When a sheet of BiSbSeTe2 is calculated with HSE06 (remark: doubtful), the electron affinity is 4.46 eV.